Formula; Space group; System; Functional; Formation enthalpy [eV/atom]
ClIPa; C2/m; -; r2SCAN+rVV10; -1.4
Ti₃Al₀.₅In₀.₅C; Pm3̄m; random solid solution; DFT-r2SCAN; -0.7
Y₀.₃₇₅Bi₀.₆₂₅VO₄; I4₁/amd; random solid solution; DFT-r2SCAN; -2.6
Co₀.₇₅Cr₀.₂₅Si; P2₁3; random solid solution; DFT-r2SCAN; -0.4
CuGaTe₀.₇₅S₁.₂₅; I4̄2d; random solid solution; r2SCAN+rVV10; -0.5
SiTe; R3̄m; -; r2SCAN+rVV10; 0.1
C₂₀H₄F₁₀O₆; P2₁/c; -; r2SCAN+rVV10; -0.6
SnS₀.₅Se₀.₅; Pnma; random solid solution; r2SCAN+rVV10; -0.5
PtSSe; R3̄m; -; r2SCAN+rVV10; -0.4
V₀.₅Fe₀.₅; Im3̄m; random solid solution; DFT-r2SCAN; 0.0
stoiberite (Cu₅O₁₀V₂); -; -; DFT-r2SCAN; -1.5
Ti₃.₇₅Sc₁.₂₅Si₃; P6₃/mcm; random solid solution; DFT-r2SCAN; -0.8